DFT results

Crystal; System; Functional; Remark; Surface stress along the 7.13 Å cell edge (tensile positive) [N/m]; Surface stress in the in-plane direction orthogonal to the 7.13 Å edge of the surface cell (positive values tensile) [N/m]; Absolute off-diagonal component of the surface stress tensor, with one axis along the 7.13 Å cell edge [N/m]
freestanding (111)-oriented cubic Fm-3m HfO2 thin film with a thickness of 8 cation layers; clean slab with symmetry constraints; r2SCAN+rVV10; "not checked against measurements; keeps its phase only while its symmetry is held"; 6.43; 6.42; 0.01